According to DFT (LDA), the (010) surface plane of NiPtGeSi (Pmc2_1) (5.9 Å film) has a density of electronic states g(E) within roughly 0.2 eV on either side of the Fermi level of 0.616 states/eV per atom.
According to DFT-PBEsol, PrZn3Si2 (P6/mmm) has a density of electronic states g(E) within roughly 0.4 eV on either side of the Fermi level of 1.329 states/eV per atom, a spin polarization ratio near the Fermi energy of 63.24 % and a maximum site-projected spin moment of 2.034 μB.
According to PW91, In2PN (P-4m2) has a calculated E_LUMO − E_HOMO of 0.000 eV.
According to MACE-MPA-0 (machine-learned potential), La4AlGa3O12 (R-3) has a K0 of 176 GPa.
According to DFT-HSE06, the (11-20) surface plane of ordered Hg0.5Zn0.5Te (P3m1) (9.0 Å film) has an electron affinity χ of 3.9 eV.
At the DFT-PBEsol level, ordered MgCd0.5Zn0.5SO (Pm) shows an electron effective mass of 0.21 mₑ.
At the DFT-r2SCAN level, HfNb2VC4 (R3m) shows a density of electronic states g(E) within roughly 0.2 eV on either side of the Fermi level of 0.396 states/eV per atom.
According to PBE+D3(BJ), Re_Mo in ordered W0.5Mo0.5SSe (P3m1) (1 in 4) has a substitution energy of 1.8 eV.
According to Stillinger-Weber (force field), Hg2SeS (P-4m2) has a highest phonon frequency at q = 0 for the cell used in the calculation of 338.2 cm-1 and an energy of mixing ΔE_mix (reference states: HgS and HgSe, both in space group F-43m) of 3.658 meV per atom.
According to DFT-PBE, the (10-10) surface plane of MoTaN2 (P-3m1) (5.0 Å film) (remark: doubtful: it includes the strain energy of another functional's geometry) has a surface formation energy of 1.9 J/m2.
According to DFT-PBE, a (100) film of AlGaO3 (about 12 Å thick (on the ordered crystal's own axes)) has an ionisation energy of 6.8 eV.
According to DFT-r2SCAN, Ge substituting for Al (site 2 of 2) in Al2B3N5 (R3m) (1 in 8) (remark: doubtful: the moment doesn't fit the electron count, so bands are partly filled on this k-mesh) has a net μ_spin per cell of 0.625 μB and a maximum site-projected spin moment of 0.054 μB.